Simulation summary

When the C–Ca complex (C_N–Ca_Al) in AlN (charge +1, spin 1/2, about Cs symmetry, nucleus: N with 4 Al at 1.85 to 1.90 Å, 2.82 Å from the atom with the most spin, mean of 2 alike) is calculated with r2SCAN on HSE06 geometries (remark: this charge is never the stable one), the quadrupolar coupling constant C_Q for nitrogen-14 is 0.14 MHz and the local spin population from Voronoi analysis is 0.065 electrons.

We ran r2SCAN on HSE06 geometries on the Cd–Mn complex (Cd_Ga–Mn_Ga) in GaN (charge 0, spin 3/2, about Cs symmetry, nucleus: N with 1 Mn at 1.79 Å, 2 Ga at 1.96 Å and 1 Cd at 2.26 Å, 1.79 Å from the atom with the most spin) and found that its quadrupolar coupling constant C_Q for nitrogen-14 is 1.06 MHz and its local spin population from Voronoi analysis is -0.060 electrons.

When the S–vacancy complex (S_N–Va_B) in c-BN (charge +1, spin 1/2, about Cs symmetry, nucleus: N with 3 B at 1.53 to 1.56 Å, 2.86 Å from the atom with the most spin) is calculated with r2SCAN on HSE06 geometries (remark: may be spin-contaminated), the quadrupolar coupling constant C_Q for nitrogen-14 is 2.28 MHz and the local spin population from Voronoi analysis is -0.482 electrons.